Simulation summary

rev-vdW-DF2 on r2SCAN+rVV10 geometries gives the reaction Zr-O + HCl → Zr-Cl + H-O of one molecule with one Zr-O bond in amorphous Zr2Al2O7 (at one 2.17 Å bond picked as typical, with the attacked Zr bonded to 8 O, and the leaving O to 1 Al and 2 Zr at angles of 97° and 112° to the bond) (remark: the same calculation in r2SCAN+rVV10 missed its lab check on reaction energies; a learned potential made the glass; other bonds change too; the search is unsure in glasses with a metal; the molecule splits at another bond first; the attacked bond doesn't fully break) an energy of the product minus that of the free molecule plus the empty glass of 2.31 eV.

HSE06 ΔSCF on r2SCAN geometries predicts that a Zn atom (neighbours O at 1.86, 1.95, 1.96 and 2.25 Å; nearest metal Ga at 2.75 Å) in amorphous oxide with a metal composition of In:Ga:Zn = 1:3:6 (defect-free, melt-quenched sample 8) (remark: not checked against measurements; a learned potential made the glass) has a ΔE_B(Zn 2p) with respect to the pristine-film Zn average of -0.22 eV.

r2SCAN on r2SCAN+rVV10 geometries predicts that a surface Ni atom (bonded to 5 Si, and to Sn of the adsorbate; level with the adsorbate-free surface's top heavy atom) beside intact adsorbed Sn(NMe2)4 on clean NiSi(010) surface (indexed in Pnma with b as the shortest axis) (coverage 0.44 × 10¹⁴ cm⁻²) (remark: the thin slab distorts; the surface is metastable, as it has a lower form; at best metastable, as a reacted form is lower) has a Q_Bader of Ni (ground state) of -0.35 e and a final-state partial charge on Ni from Bader analysis, including the charge of the core hole of 0.00 e.

r2SCAN on HSE06 geometries gives a defect pair of Zn substituting for Al and C substituting for O in corundum (aluminum(III) oxide) (charge 0, spin 1/2, about C1 symmetry, nucleus: Al with 5 O at 1.80 to 2.03 Å and 1 C at 2.00 Å, 2.0 Å from the atom with the most spin) (remark: this charge is never the stable one) a spin-up minus spin-down electron count in the atom's Voronoi cell of 0.024 electrons.

rev-vdW-DF2 predicts that NH3 adsorbed on Ru(10-15) precovered with 2.4 Me-amd per nm² (1.69 nm² cell, Me-amd: N,N'-dimethylacetamidinate) has a net Bader charge of the adsorbate of 0.10 e, a work function change upon adsorption, ΔΦ of -0.12 eV and a highest harmonic vibrational frequency of the adsorbate of 3414 1/cm.

RPBE//r2SCAN+rVV10 gives the reaction Et* → CH2=CH2* + H* (ligand's decomposition on a metal; following C2H6 → Et* + H) on bare Ir(111) surface (1.02 nm² supercell) (remark: not checked against measurements) a reaction energy (ΔE_rxn) of 0.19 eV and a reaction energy to the product, at the best site found of -0.02 eV.

HSE06 + transition-state theory with r2SCAN prefactors predicts that H interstitial in amorphous Ga-Zn-O (Ga:Zn = 1:2) (sample #5, 156 atoms) (remark: a learned potential made the glass; the activation energy is too high, to judge by measurements) has a log D (base 10, D in cm²/s) at 100 °C with E_F pinned at the CBM and trapping in the -1 charge state of -19.7, a log D (base 10, D in cm²/s) at 200 °C with E_F pinned at the CBM and trapping in the -1 charge state of -15.9 and a log D (base 10, D in cm²/s) at 300 °C with E_F pinned at the CBM and trapping in the -1 charge state of -13.5.

PBEsol on HSE06 geometries predicts that a defect pair of Y substituting for Zr and Ga substituting for Hf in HfZrO4 (hafnium zirconate) (Pc, #7) (polar orthorhombic phase, Hf and Zr in alternate (001) planes, charge -1, spin 1/2, about C1 symmetry, nucleus: O with 2 Hf at 2.03 to 2.23 Å and 1 Zr at 2.18 Å, 2.51 Å from the atom with the most spin) (remark: this charge is never the stable one; the sign means little, as η is near 1) has a ¹⁷O quadrupole coupling constant of 1.93 MHz.

RPBE on r2SCAN geometries gives Ge substituting for Al in AuAl2 (gold dialuminide) (Fm-3m, #225) (remark: not checked against measurements) a heat of solution of germanium (references: bulk Ge and bulk Al) of 0.94 eV.

G0W0@ωB97X-D3(BJ)//ωB97X-D3(BJ) predicts that gaseous SnCl3(hfac) (name: trichloro(hexafluoroacetylacetonato)tin) (remark: not checked against measurements) has a negative of the energy of occupied level 20 relative to vacuum, counted from the highest, degenerate levels grouped of 18.5 eV, a negative of the energy of occupied level 21 relative to vacuum, counted from the highest, degenerate levels grouped of 19.5 eV, a negative of the energy of occupied level 22 relative to vacuum, counted from the highest, degenerate levels grouped of 20.3 eV, a negative of the energy of occupied level 23 relative to vacuum, counted from the highest, degenerate levels grouped of 21.0 eV, a negative of the energy of occupied level 24 relative to vacuum, counted from the highest, degenerate levels grouped of 21.1 eV and a negative of the energy of occupied level 25 relative to vacuum, counted from the highest, degenerate levels grouped of 22.0 eV.

HSE06 gives a defect pair of P substituting for Si and Cl substituting for C in 4H-carborundum (4H polytype, charge -1, spin 1/2, on the hexagonal site of C and the quasi-cubic site of Si, about C1 symmetry, nucleus: Si with 4 C at 1.88 to 1.90 Å, 2.67 Å from the atom with the most spin) a spin-up minus spin-down electron count in the atom's Voronoi cell of 0.065 electrons, a net p-electron spin within the atom's projector augmented-wave sphere of 0.003 electrons and an integrated d spin density inside the atomic PAW sphere of 0.016 electrons.

PBE0-D3(BJ)//ωB97X-D3(BJ) predicts that the product complex of the gas-phase ligand exchange Zr(N(CH3)2)4 + AlH3 → ZrH(N(CH3)2)3 + AlH2(N(CH3)2) (singlet spin state) (remark: not checked against measurements) has a 298 K enthalpy referenced to the isolated reactants of -172.9 kJ/mol.

r2SCAN gives H_i in a-In-Sn-Zn-O (In:Sn:Zn = 4:1:1) (remark: a learned potential made the glass; not checked against measurements; the RPA puts such levels lower in energy) a sample-to-sample standard deviation of the transition level ε(+1/-1) between the lowest-energy sites of the respective charge states, with only the hydride counted at q = -1 of 0.10 eV.

HSE06 gives a •N≡Ga2Al dangling bond with an added F, near the interface of Si3N4 on polar-face Al0.25Ga0.75N (d = 1.1 Å into Al0.25Ga0.75N, interface 2: N-polar Al0.25Ga0.75N(000-1)/Si3N4) (remark: one site in one model; this method missed its lab check) a Fermi contact coupling of 14N at the atom carrying the most spin, charge state +3 of 33.3 MHz.

HSE06 gives Ca on Al's site next to Zr on Al's site in wurtzite AlN (P63mc) (charge -1, spin 1/2, about Cs symmetry, nucleus: Zr with 5 N at 2.07 to 2.73 Å, part of the defect and with the most spin) (remark: hardly checked against measurements for such a metal; much of the isotropic part may be the PAW potential's error; the isotropic part is numerically unsure by about 3 MHz; the orbital term is left out, and may be large; the isotropic part lacks core polarization) an a_iso(⁹¹Zr) of 42.5 MHz.

harmonic transition-state theory on rev-vdW-DF2 predicts that the reaction SiH2I2* → SiH2I* + I* on Si-terminated tetragonal MoSi2(112) precovered with 2.4 (CH3)3CN per nm² (1.65 nm² cell) (remark: this method missed its lab check on clean surfaces' barriers; any barrier to entering the layer is left out) has a decadic logarithm of the reactive sticking coefficient at 300 °C in the absence of blocking by the layer of -5.1.

r2SCAN+rVV10 gives the etch step ClF(g) → Cl (on the site's neighbour Si and a further Si) + F (on the site's own Si), with the surface's Si-Si parted, and Si-Cl formed (the first reaction of ClF near the Si-Si dimer bond of (*Si)2(*SiCl)SiCl) on dimerized Si(100)-(2×1) with one terminal Si-Cl bond per dimer atom (cell area 1.18 nm²) (remark: this method missed its lab check on barriers; a state is metallic, and so sensitive to the k-mesh; another bond may react more easily) an activation energy E_a with respect to the adsorbed reactant state of 0.56 eV, an energy of the transition state with respect to the infinitely separated reactants of 0.35 eV and a largest energy rise from any state to a later one on the reaction profile (overall barrier) of 0.56 eV.

HSE06 predicts that a B interstitial in cubic boron nitride (N↑ − N↓ equivalent to 0 μB at q = +3 and 1 μB at q = +2) (remark: one charge is never the lowest (negative U)) has a generalised configuration coordinate offset ΔQ between the +3 and +2 charge states of 2.36 amu^½ Å and a max. atomic displacement, +3/+2 of 0.65 Å.

r2SCAN predicts that a Zn atom (bonded to 3 O and 1 H; to 4 O without the defect; 2.12 Å from the defect) at an O vacancy holding one H (charge +1; as H on metal; the missing O was bonded to 1 Ga and 2 Zn; nearest metals Ga at 1.7 Å, Zn at 1.9 Å, Zn at 2.1 Å, Ga at 3.2 Å and Zn at 3.2 Å) in amorphous gallium-zinc oxide (1:5 Ga:Zn) (remark: not checked against measurements; a learned potential made the glass; without the cell's charged background, about 0.2 eV higher per unit of positive charge; with the core hole its sign may differ) has an initial-state zinc 1s core-electron binding energy minus its mean value in the film without defects of 0.79 eV and an initial-state zinc 1s core-electron binding energy minus that of the same atom without the defect of 1.11 eV.

LAK on r2SCAN geometries predicts that a Zn atom (bonded to 5 O; to 4 O without the defect; 3.35 Å from the defect) at an O vacancy holding two H (charge 0; as two H on metals; the missing O was bonded to 2 Ga and 2 Zn; nearest metals Zn at 1.9 Å, Ga at 2.0 Å, Ga at 2.1 Å, Zn at 2.4 Å and Zn at 3.4 Å) in amorphous In-Ga-Zn oxide (In:Ga:Zn = 1:3:2) (remark: such values missed their lab check; a learned potential made the glass) has a QCC C_Q for Zn-67 of -23.9 MHz.

HSE06 ΔSCF on r2SCAN+rVV10 geometries predicts that a surface Zn atom (bonded to 2 O and 2 F, and to O of the adsorbate; 2.6 Å below the adsorbate-free surface's top heavy atom) beside reacted hexafluoroacetylacetone (enol) (split into C5HF6O2 (on Zn) and H (on O)) on wurtzite ZnO(10-10) fluorinated to 11.9 F/nm² (coverage 0.75 × 10¹⁴ cm⁻²) (remark: its lab check passed, but had no case like this; the surface is metastable, as it has a lower form; other products may be lower) has a XPS chemical shift of Zn 2p3/2 from the substrate component of 0.80 eV.

PBEsol ΔSCF on r2SCAN+rVV10 geometries predicts that a Mo atom (in ClMoO2; bonded to 2 O and Cl, and to As of the surface) of the adsorbed product of the step MoO2Cl2 → MoO2Cl* + Cl* on bare InAs(110) (coverage 0.64 per nm²) (remark: its lab check passed, but had no case like this; its calibration, in a metal, may not carry over; the product may have lower forms; less sure, as electrons probably drifted into a level that the hole pulls down; functionals disagree widely; less sure for a transition metal in a compound) has a BE(Mo 3d5/2) relative to E_vac of the surface prior to adsorption (single-line experimental calibration) of 235.18 eV.

LAK on r2SCAN geometries gives an O atom (bonded to 3 Ga; 2.74 Å from the defect) at an O vacancy with two H 2.7 and 4.2 Å away (charge +2; as one H on metal and a hydroxyl; the missing O was bonded to 3 Ga; the metals nearest to the vacant site are Ga at 2.0 Å, Ga at 2.1 Å, Ga at 2.4 Å, Ga at 2.8 Å and Ga at 3.4 Å) in amorphous gallium-zinc oxide (5:1 Ga:Zn) (remark: such values missed their lab check; a learned potential made the glass) a ¹⁷O C_Q of 5.12 MHz.

LAK on r2SCAN geometries predicts that a Ga atom (bonded to 4 O; 3.45 Å from the defect) at an O vacancy (charge 0; the missing O was bonded to 1 In and 2 Zn; nearest metals Zn at 1.6 Å, In at 1.6 Å, Zn at 1.9 Å, Ga at 3.4 Å and Ga at 3.6 Å) in amorphous oxide with a metal composition of In:Ga:Zn = 1:2:1 (remark: such values missed their lab check; a learned potential made the glass) has a ⁷¹Ga quadrupole coupling C_Q (eQV_zz/h) of 22.1 MHz.

LAK on r2SCAN geometries gives a Ga atom (bonded to 5 O; 3.93 Å from the defect) at an O vacancy holding two H (charge 0; as two H on metals; the missing O was bonded to 4 In; nearest metals In at 2.2 Å, In at 2.3 Å, In at 2.4 Å, In at 2.8 Å and Zn at 3.0 Å) in amorphous oxide with a metal composition of In:Ga:Zn = 2:1:3 (remark: such values missed their lab check; a learned potential made the glass) a ⁷¹Ga quadrupole coupling C_Q (eQV_zz/h) of -6.1 MHz.

RPBE ΔSCF on r2SCAN+rVV10 geometries gives a surface Co atom (bonded to 9 Co, and to Cl of the adsorbate; 0.2 Å above the adsorbate-free surface's top heavy atom; one of 3 alike) beside intact adsorbed AlCl3 on bare Co(0001) surface (coverage 1.19 × 10¹⁴ cm⁻²) (remark: its lab check passed, but had no case like this; at best metastable, as a reacted form is lower; about the mean of a spin-split line) a XPS chemical shift of Co 2p3/2 from the substrate component of -0.20 eV.

ωB97X-D3(BJ) gives gaseous NbCl4(OiPr)⁺ (doublet, cation of: tetrachloro(isopropoxo)niobium) (remark: the ion is at best metastable) a charge on the Nb atom from Hirshfeld population analysis (HPA) of 0.84 e, a minimum Hirshfeld atomic charge q(Cl) of -0.06 e, a Hirshfeld charge of the most positive chlorine atom of 0.04 e, a Hirshfeld charge q(OiPr) of 0.19 e, a spin population (Hirshfeld) of the niobium atom of 0.01 and a lowest Hirshfeld spin population (N_α − N_β) on one Cl atom of 0.00.

PBE0-D3(BJ)//ωB97X-D3(BJ) gives the gas-phase oxidative addition Ir(EtCp)(CO) + SiH2Cl2 → IrH(SiHCl2)(EtCp)(CO) (remark: the same calculation in ωB97M-V missed its lab check on transition metals' reaction enthalpies; strong spin-orbit coupling is left out) an enthalpy change of the reaction at 298 K of -327.7 kJ/mol.

r2SCAN+rVV10 predicts that Ce on Ge's site in cristobalite-like GeSe2 (I-42d) (remark: this charge state isn't settled) has a closest cerium–selenium distance, charge state -3 of 2.83 Å and a cerium displacement from the lattice site in the -3 charge state of 0.32 Å.

ωB97X-D3(BJ) predicts that gaseous TeMe(NEt2)⁻ (doublet, in loosely held pieces, anion of: (diethylamido)(methyl)tellurium) has a zero point energy (ZPE) of 4.678 eV.

HSE06-D3(BJ)//r2SCAN+rVV10 predicts that the etch step (*Ge)(*GeF)(*Si)SiF + F(g) → (*Ge)(*GeF)SiF2 + *Si• (F• breaking the Si-Si back bond) on Si0.5Ge0.5(100)-(2×1), with one F on each dimer atom (site with one Si atom initially bonded to one F (1.59 Å), one Si (2.36 Å) and two Ge (2.39, 2.47 Å), 1.22 nm² surface cell) (remark: not checked against measurements; its electronic state is in doubt; one random arrangement of the alloy) has a reaction energy ΔE = E(product) − E(separated reactants), most favorable site found of -3.53 eV.

r2SCAN gives fluorine substituting for oxygen in amorphous indium gallium oxide with In:Ga = 1:5 (O site, originally CN = 3 with r(O–Ga) = 1.84, 1.84, 1.92 Å, E_C − E_F = 0, w.r.t. ½F2 and ½O2) (remark: a learned potential made the glass; not checked against measurements; one site in one model; it settled at another place or with other bonds; includes a lasting rearrangement of the glass) a defect formation energy, q = +1 of -0.20 eV.